According to r2SCAN meta-GGA, a freestanding NW (wire axis ∥ [111], D = 0.42 nm) of Mo₃Si in Pm-3n, cubic (modeled as a periodic Mo₆Si₂ cell of 8 atoms) (remark: this method missed its lab check on elements' work functions; partly reconstructed from the ideal cut; counted from a Fermi level inside its gap) has a work function of 3.92 eV.
According to r2SCAN+rVV10, Ir(111), with a quarter layer of O in fcc hollows (2×2), after adsorbing 11.8 Cl per nm² (1.02 nm² surface cell) (remark: a rebuilt layer, which a real surface needn't reach; r2SCAN+rVV10's magnetism here may be an artefact; this method missed its lab check on level shifts) has a work function of 7.00 eV and a change in work function from the unmodified surface of 1.24 eV.
At the rev-vdW-DF2 level, N(CH₃)₂ adsorbed on Mo(110) (surface cell area 1.12 nm²) (remark: a forced packing, past saturation) shows a work function (6.2 per nm²) of 2.88 eV and a mean Bader charge per adsorbate (6.2 per nm²) of -0.56 e.
At the rev-vdW-DF2 level, SiCl adsorbed on Ru(0001) (surface cell area 1.02 nm²) shows a work function (7.9 per nm²) of 5.18 eV, a mean Bader charge per adsorbate (7.9 per nm²) of 0.46 e, a work function (8.8 per nm²) of 5.19 eV, a mean Bader charge per adsorbate (8.8 per nm²) of 0.47 e, a work function (9.8 per nm²) of 4.94 eV and a mean Bader charge per adsorbate (9.8 per nm²) of 0.50 e.
According to rev-vdW-DF2, OH adsorbed on Pt(111) (surface cell area 1.29 nm²) has a work function (0.8 per nm²) of 5.81 eV, a mean Bader charge per adsorbate (0.8 per nm²) of -0.34 e, a work function (2.3 per nm²) of 5.98 eV, a mean Bader charge per adsorbate (2.3 per nm²) of -0.35 e, a work function (9.3 per nm²) of 6.00 eV and a mean Bader charge per adsorbate (9.3 per nm²) of -0.34 e.
At the rev-vdW-DF2 level, layer of I adatoms on the (100) surface of TiN with mixed N-Ti termination (surface cell area 1.07 nm²) shows a work function (0.9 per nm²) of 4.35 eV, a mean Bader charge per adsorbate (0.9 per nm²) of -0.62 e, a work function (1.9 per nm²) of 5.08 eV, a mean Bader charge per adsorbate (1.9 per nm²) of -0.57 e, a work function (2.8 per nm²) of 5.54 eV and a mean Bader charge per adsorbate (2.8 per nm²) of -0.52 e.
According to rev-vdW-DF2, O adatoms on the Ni-terminated (100) surface of δ-Ni₂Si (axes b < a < c) (surface cell area 1.05 nm²) (remark: the surface itself rearranges; may be far too high, as forms that rebuild the surface were set aside) has a work function (12.4 per nm²) of 6.74 eV, a mean Bader charge per adsorbate (12.4 per nm²) of -1.36 e, a work function (13.4 per nm²) of 7.05 eV and a mean Bader charge per adsorbate (13.4 per nm²) of -1.35 e.
According to rev-vdW-DF2, an adlayer of atomic H on Al/Co-terminated CoAl(110) (0.91 nm² cell) has a work function (8.8 per nm²) of 4.77 eV, a mean Bader charge per adsorbate (8.8 per nm²) of -0.42 e, a work function (13.2 per nm²) of 4.58 eV, a mean Bader charge per adsorbate (13.2 per nm²) of -0.43 e, a work function (15.4 per nm²) of 4.48 eV and a mean Bader charge per adsorbate (15.4 per nm²) of -0.42 e.
According to RPBE on rescaled r2SCAN geometries, a freestanding NW (wire axis ∥ [100], D = 0.8 nm) of MoSi₂ in I4/mmm, tetragonal (modeled as a periodic Mo₄Si₈ cell of 12 atoms) (remark: this method missed its lab check on elements' work functions) has a work function of 4.48 eV.
According to r2SCAN meta-GGA, a free-standing 1.43 nm thick (111) film of Au in Fm-3m (6 atomic layers) (remark: this method missed its lab check on elements' work functions) has a work function of 5.19 eV.
At the r2SCAN+rVV10 level, pseudomorphic Ir/MgO(100) with a clean substrate surface (1 monolayer) shows a work function of 5.57 eV, a shortest distance from the first layer to substrate O of 2.34 Å, a Bader charge per atom of the first layer of -0.16 e, a magnitude of the top layer's Hirshfeld spin moment per atom of 1.83 μB and a top layer's d-band centre relative to the Fermi level of -1.40 eV.
At the r2SCAN+rVV10 level, pseudomorphic Cu on Ir(100) (2 monolayers) shows a work function of 4.56 eV, a shortest distance from the first layer to substrate Ir of 2.64 Å, a Bader charge per atom of the first layer of 0.14 e, a magnitude of the top layer's Hirshfeld spin moment per atom of 0.00 μB and a top layer's d-band centre relative to the Fermi level of -2.21 eV.
According to rev-vdW-DF2, an adlayer of RhCp on Rh(211) (1.78 nm² cell) (remark: lies above a mixture of thinner and denser layers in rev-vdW-DF2) has a work function (3.9 per nm²) of 3.95 eV and a mean Bader charge per adsorbate (3.9 per nm²) of -0.06 e.
At the rev-vdW-DF2 level, an adlayer of EtCp on Ni(111) (surface cell area 1.32 nm²) shows a work function (3.0 per nm²) of 3.46 eV and a mean Bader charge per adsorbate (3.0 per nm²) of -0.45 e.
At the RPBE on rescaled r2SCAN geometries level, an unsupported 1.12-nm-thick nanosheet with (110) faces, made of W in Im-3m, cubic (thickness of 5 atomic planes) (remark: this method missed its lab check on elements' work functions) shows a work function of 4.63 eV.
According to PBEsol on rescaled r2SCAN geometries, a free-standing 0.96 nm diameter [110] nanowire of NbAs in I41md (20 atoms per repeat, as Nb10As10) (remark: this method missed its lab check on elements' work functions; partly reconstructed from the ideal cut) has a work function of 4.25 eV.
According to rev-vdW-DF2, an adlayer of WCp on Si-terminated tetragonal WSi2(112) (1.24 nm² cell) has a work function (3.2 per nm²) of 3.56 eV, a mean Bader charge per adsorbate (3.2 per nm²) of 0.09 e, a work function (4.0 per nm²) of 3.78 eV and a mean Bader charge per adsorbate (4.0 per nm²) of 0.07 e.
According to PBEsol on rescaled r2SCAN geometries, a freestanding NW (wire axis ∥ [10-10], D = 0.55 nm) of Os in P6₃/mmc, hexagonal (8-atom repeat unit) (remark: this method missed its lab check on elements' work functions) has a work function of 4.77 eV.
According to r2SCAN meta-GGA, an unsupported 0.44-nm-thick nanosheet with (100) faces, made of CoSi in P2₁3, cubic (8 atomic planes, top and bottom Co/Si-terminated and truncated 0.87 Å above the next Co/Si plane) (remark: this method missed its lab check on elements' work functions; the relaxation wasn't fully converged; magnetic here, unlike the bulk, perhaps spuriously) has a work function of 4.72 eV.
At the r2SCAN+rVV10 level, pseudomorphic Ag on Pt(110) (2 monolayers) (remark: the slab's magnetism may be an artefact) shows a work function of 4.28 eV, a shortest distance from the first layer to substrate Pt of 2.84 Å, a Bader charge per atom of the first layer of 0.14 e, a magnitude of the top layer's Hirshfeld spin moment per atom of 0.00 μB and a top layer's d-band centre relative to the Fermi level of -4.20 eV.
According to RPBE on rescaled r2SCAN geometries, an unsupported 0.62-nm-thick nanosheet with (111) faces, made of NiSi₂ in Fm-3m, cubic (6 atomic layers thick, terminated on each side by Si 0.78 Å above the next Ni plane before relaxation, ordered top-side N adsorption at 8×10¹⁴ atoms/cm²) (remark: this method missed its lab check on elements' work functions) has a work function (mean of the top and bottom faces) of 5.51 eV.
At the RPBE on rescaled r2SCAN geometries level, a freestanding NW (wire axis ∥ [010], D = 0.81 nm) of TiSi₂ in Fddd, orthorhombic (a < b < c setting, 30 atoms per wire unit cell, composition Ti₁₀Si₂₀) (remark: this method missed its lab check on elements' work functions; partly reconstructed from the ideal cut) shows a work function of 3.77 eV.
At the r2SCAN meta-GGA level, a free-standing 1.15 nm thick (111) film of Al in Fm-3m (5 atomic layers, with 7.3 Cl atoms/nm² adsorbed in an ordered layer on the top face) (remark: this method missed its lab check on elements' work functions) shows a work function (mean of the top and bottom faces) of 4.27 eV.
According to r2SCAN+rVV10, a coherent epitaxial Re film on Au(100) (2 atomic layers) has a work function of 4.44 eV, a shortest distance from the first layer to substrate Au of 2.96 Å, a Bader charge per atom of the first layer of 0.26 e, a magnitude of the top layer's Hirshfeld spin moment per atom of 0.00 μB and a top layer's d-band centre relative to the Fermi level of -0.63 eV.
At the PBEsol on rescaled r2SCAN geometries level, a freestanding NW (wire axis ∥ [110], D = 0.49 nm) of AlRu in Pm-3m, cubic (modeled as a periodic Al₃Ru₃ cell of 6 atoms) (remark: this method missed its lab check on elements' work functions; partly reconstructed from the ideal cut) shows a work function of 4.19 eV.
According to r2SCAN+rVV10, one Ti atom adsorbed on 6% biaxially tensile-strained free-standing pristine graphene (as adsorbed, periodic sheet model with 72 atoms) has a work function (on the atom's side) of 3.45 eV.
At the rev-vdW-DF2 level, N/Al₃Ta(110) adlayer system with atomic N on the Al termination (surface cell area 1.4 nm²) shows a work function (0.7 per nm²) of 4.12 eV, a mean Bader charge per adsorbate (0.7 per nm²) of -2.00 e and a work function (2.2 per nm²) of 4.16 eV.
At the r2SCAN+rVV10 level, one Al atom on free-standing graphene with a trivacancy (where it lands, in a periodic sheet of 69 atoms) shows a work function (on the atom's side) of 4.41 eV.
At the PBEsol on rescaled r2SCAN geometries level, an unsupported 1.14-nm-thick nanosheet with (110) faces, made of Cu in Fm-3m, cubic (thickness of 9 atomic planes) (remark: this method missed its lab check on elements' work functions) shows a work function of 4.43 eV.
According to r2SCAN+rVV10, one Sn atom on free-standing pristine monolayer 1T-TiS2 (where it lands, in a periodic sheet of 48 atoms) has a work function (on the atom's side) of 5.06 eV.
At the rev-vdW-DF2 level, an ε-TaN(10-11) slab with a layer of I adatoms on its N-terminated surface (surface cell area 1.12 nm²) shows a work function (0.9 per nm²) of 4.35 eV, a mean Bader charge per adsorbate (0.9 per nm²) of -0.48 e, a work function (1.8 per nm²) of 4.32 eV, a mean Bader charge per adsorbate (1.8 per nm²) of -0.48 e, a work function (2.7 per nm²) of 4.37 eV and a mean Bader charge per adsorbate (2.7 per nm²) of -0.47 e.
At the PBEsol on rescaled r2SCAN geometries level, a freestanding NW (wire axis ∥ [10-10], D = 0.63 nm) of MoP in P-6m2, hexagonal (modeled as a periodic Mo₆P₆ cell of 12 atoms) (remark: this method missed its lab check on elements' work functions; partly reconstructed from the ideal cut) shows a work function of 4.46 eV.